DFT results

ωB97M-V//ωB97X-D3(BJ) run on gaseous SbH(NEtMe)2, name: bis(ethylmethylamido)hydridoantimony finished: N 2p component of the MO emptied upon vertical ionization = 78 %, H 1s component of the MO emptied upon vertical ionization = 14 %, C 2p component of the MO emptied upon vertical ionization = 6 %, RMS radius of the vertically ionized orbital = 2.3 Å
ωB97M-V//ωB97X-D3(BJ) run on gaseous V(NtBu)F3, name: (tert-butylimido)trifluorovanadium finished: N 2p component of the MO emptied upon vertical ionization = 43 %, V 3d component of the MO emptied upon vertical ionization = 21 %, C 2p component of the MO emptied upon vertical ionization = 19 %, F 2p component of the MO emptied upon vertical ionization = 11 %, RMS radius of the vertically ionized orbital = 1.8 Å
ωB97M-V//ωB97X-D3(BJ) run on gaseous As(NEt2)2(OH), name: bis(diethylamino)(hydroxy)arsine finished: N 2p component of the MO emptied upon vertical ionization = 64 %, C 2p component of the MO emptied upon vertical ionization = 10 %, As 4p component of the MO emptied upon vertical ionization = 10 %, H 1s component of the MO emptied upon vertical ionization = 7 %, RMS radius of the vertically ionized orbital = 2.0 Å
ωB97M-V//ωB97X-D3(BJ) run on gaseous Cu(nacnac)(N2), name: (N,N'-dimethyl-2,4-pentanediiminato)(dinitrogen)copper finished: N 2p component of the MO emptied upon vertical ionization = 47 %, C 2p component of the MO emptied upon vertical ionization = 44 %, H 1s component of the MO emptied upon vertical ionization = 6 %, RMS radius of the vertically ionized orbital = 2.0 Å